First-principles data

DFT (PBEsol) predicts that ordered Hf₀.₅Zr₀.₅H₂ in R3̄m has a density of states within about 0.4 eV of the Fermi level of 0.291 states/eV per atom.

DFT-LDA gives dhcp palladium in P6₃/mmc (remark: doubtful) a density of states within about 0.4 eV of the Fermi level of 1.722 states/eV per atom.

DFT (PBE) gives bismuth ruthenium oxide (BiRuO₃) in R3c (remark: doubtful) a density of states within about 0.4 eV of the Fermi level of 0.630 states/eV per atom.

MS2 predicts that In (indium metal) in P6₃/mmc has a density of states within about 0.4 eV of the Fermi level of 0.468 states/eV per atom.

DFT (PBEsol) predicts that hafnium zirconium niobium nitride (HfZrNbN₃) in P3m1 has a density of states within about 0.4 eV of the Fermi level of 0.354 states/eV per atom.

r2SCAN meta-GGA predicts that CoNiAsP in P3̄m1 (4/4 SL) has a density of states within about 0.4 eV of the Fermi level of 0.541 states/eV per atom.

DFT (PBE) predicts that the Pt-Au compound PtAu in Cmmm (3/3 SL) has a density of states within about 0.4 eV of the Fermi level of 0.767 states/eV per atom.

PW91 predicts that Ga₂Al₂SiCO₂ in P3m1 (1/1 SL) has a density of states within about 0.4 eV of the Fermi level of 0.257 states/eV per atom.